First-principles data

Pd (space group Fm-3m), He migration by the interstitial mechanism, under 1 bar of He, as if the solution stayed dilute and no compound formed | r2SCAN+rVV10 + harmonic transition-state theory on rescaled r2SCAN geometries and vibrations (remark: not checked against measurements; run without spin, though r2SCAN would give the crystal moments; rough, as the barrier is comparable to kT) | common logarithm of the permeability coefficient in atoms per metre per second at 100 °C: -36.0 | common logarithm of the permeability coefficient in atoms per metre per second at 400 °C: -12.7 | common logarithm of the permeability coefficient in atoms per metre per second at 800 °C: -1.9